DFT results

Formula  System  Functional  Remark  Result
Si(100)-(2×1) with H-Si-Si-H surface dimers (one H per dimer atom)  reaction AsH3 → AsH2* + H* (opening one of the surface's Si-Si bonds), 1.18 nm² cell, gas at 10 Pa  transition-state theory on r2SCAN+rVV10  this method missed its lab check on sticking probabilities  log10 of the net rate per site in s⁻¹, ignoring competing reactions (150 °C) -18.1; log10 of the net rate per site in s⁻¹, ignoring competing reactions (250 °C) -14.4; log10 of the net rate per site in s⁻¹, ignoring competing reactions (350 °C) -11.8; log10 of the net rate per site in s⁻¹, ignoring competing reactions (450 °C) -10.0
Mo((CH3)3CN)2(N(CH3)2)2 adsorbed on Si-terminated Mo3Si(110)  -  RPBE//rev-vdW-DF2  the same calculation in rev-vdW-DF2 missed its lab check  adsorption energy (negative if bound) 0.25 eV; formation energy (against Mo(s), CH4(g), NH3(g) and H2(g)) 13.23 eV
reaction Mo((CH3)3CN)2(CH3)Cl* → Mo((CH3)3CN)2Cl* + CH3* on Mo(110)  -  harmonic transition-state theory on r2SCAN+rVV10//rev-vdW-DF2  the same calculation in rev-vdW-DF2 missed its lab check on barriers; a ligand is bound by another atom than usual; further bonds break past the saddle  log10 of the forward rate constant in s⁻¹ (200 °C) 10.7; log10 of the forward rate constant in s⁻¹ (300 °C) 11.1; log10 of the forward rate constant in s⁻¹ (400 °C) 11.4
the reaction CCC* → C2* + C* on Si-terminated TiSi(210) (axes b < c < a)  -  RPBE//rev-vdW-DF2  not checked against measurements; the surface itself rearranges  reaction energy (each species adsorbed separately) 0.97 eV
monoclinic HfO₂  cobalt replacing hafnium, charge +1, spin 1, about C1 symmetry, nucleus: O with 1 Co at 1.86 Å and 2 Hf at 2.08 to 2.09 Å, 1.86 Å from the atom with the most spin  DD-PBE0 on HSE06 geometries  a lower, rearranged state exists; the ground state is unsure  isotropic ¹⁷O hyperfine coupling a -1.21 MHz; axial ¹⁷O hyperfine coupling b (A∥ = a + 2b) 7.11 MHz; quadrupole coupling eQVzz/h of ¹⁷O -7.53 MHz; net spin on the atom (in its Voronoi cell) -0.052 electrons
polar orthorhombic (Pca21) Hf0.5Zr0.5O2 with Ti on 12.5% of the cation sites  (001) film at 0% biaxial strain, one quasi-random Hf14Zr14Ti4O64 cell  r2SCAN+rVV10  -  mean Bader charge of Ti 2.36 e; mean Bader charge of Hf 2.73 e; mean Bader charge of Zr 2.69 e; mean Bader charge of O -1.33 e
reaction Ti(Cp)* → Ti(cyclo[CCHCHCHCH])* + H* on Si-terminated C49-TiSi2(021) (axes a < c < b)  -  RPBE//rev-vdW-DF2  this method puts whole depositions too far uphill  reaction energy (each species adsorbed separately) 0.70 eV
AlN  titanium replacing aluminum, neutral, 1 unpaired electron  PBEsol  -  distance from Ti to N (the nearest N) 1.93 Å; distance from Ti to N (the 2nd to 3rd nearest N) 1.99 Å; distance from Ti to N (the 4th nearest N) 2.06 Å
interstitially O-doped (110) twin boundary in MnP-type NiSi  1.47 solute atoms per nm²  RPBE  not checked against measurements  segregation energy from the same sort of site in bulk NiSi (negative if bound) (most stable site) -0.64 eV
initially unpassivated aluminum (110) surface with sulfur adsorbed to an areal density of 4.4 atoms/nm²  reaction H2S(g) → S(surface) + H2(g), 0.90 nm² cell  r2SCAN+rVV10  this method missed its lab check; a rebuilt layer, which a real surface needn't reach  mean reaction energy (from zero up to this coverage) -1.87 eV
Mg:ZrO₂ in the antipolar Pbca phase, 3.12 cation% Mg, with compensating V_O on 1.56% of O sites  clamped to the polar phase's (111) plane at 0% biaxial strain, in its own lowest orientation, one quasi-random Zr31MgO63 cell  r²SCAN  not checked against measurements  shortest edge of the pseudocubic cell 5.056 Å; middle edge of the pseudocubic cell 5.107 Å; longest edge of the pseudocubic cell 5.276 Å
GeH₂(NH₂)₂ → GeH(NH₂)₂ + H (gas phase)  -  B2GP-PLYP-D3(BJ)//ωB97X-D3(BJ)  not checked against measurements  bond dissociation energy at 0 K 3.38 eV
organosilicate glass (SiCOH) in porous form (methyl:Si = 2:3, cell formula Si₂₇C₁₈O₄₅H₅₄)  reaction Si-O + HCl → Si-Cl + H-O of one molecule with one Si-O bond, at one 1.63 Å bond picked for a low transition state, with the attacked Si bonded to 3 O and 1 C, and the leaving O to 2 Si at an angle of 144° to the bond  rev-vdW-DF2 on r2SCAN+rVV10 geometries  not checked against measurements; the glass is a bond-switching model  energy of the molecule beside the bond before it reacts (relative to the free gas and the empty glass) -0.32 eV
non-crystalline In–Ga–Zn oxide with [In]:[Ga]:[Zn] = 1:2:1  O atom (neighbours Zn at 1.93 Å (which has 4 O), Ga at 1.96 Å (4 O), In at 2.14 Å (5 O), In at 2.58 Å (6 O); 2.04 Å from the defect) at an O vacancy holding one H (charge -1; as H on metal; the missing O was bonded to 1 In, 2 Ga and 1 Zn; nearest metals Ga at 1.8 Å, In at 2.0 Å, In at 2.2 Å, Zn at 2.5 Å and In at 3.2 Å)  HSE06 ΔSCF on r2SCAN geometries  not checked against measurements; a learned potential made the glass; the structure isn't a minimum in HSE06; metals trap two of the electrons, and in HSE06 such forms are almost never as stable as charge +1; without the cell's charged background, about 0.2 eV higher per unit of positive charge  core-level O 1s binding-energy shift (relative to its element's mean in the defect-free film) -1.02 eV
clean (0001) facet of Ru  reaction HfCp(NMe2)3 → C11H22HfN3* + H* (by C-H scission; HfCp(NMe2)3 = (cyclopentadienyl)tris(dimethylamido)hafnium) at a full inhibitor layer of CF3COOH (bound by CF3COOH → C2O2F3* + ½ H2; 6.3 per nm²), 1.57 nm² cell, gas at 10 Pa  transition-state theory on r2SCAN+rVV10  not checked against measurements; from a constrained structure, not a true saddle; the adsorbed precursor is ionized, so this holds only at about one per cell; the final products' energy is unknown; the inhibitors move aside, over an unknown barrier; with estimated vibrations  log10 of the net rate per site in s⁻¹, ignoring competing reactions (150 °C) -52.8; log10 of the net rate per site in s⁻¹, ignoring competing reactions (250 °C) -44.0; log10 of the net rate per site in s⁻¹, ignoring competing reactions (350 °C) -38.1
zinc-blende CdS  arsenic replacing cadmium  r²SCAN  -  unpaired electrons (charge +3) 0.0; unpaired electrons (charge +2) 1; unpaired electrons (charge +1) 0.0; local moment on the As atom (charge +2, in its PAW sphere) 0.10 μB